{"compound": "W2Al", "space_group": "I4/mmm", "method": "LAK", "remark": "doubtful: the average over energy may be far from the value at the Fermi level itself, and can even change the other way", "D(E) averaged from about 0.4 eV below to about 0.4 eV above E_F [states/eV per atom]": 0.584}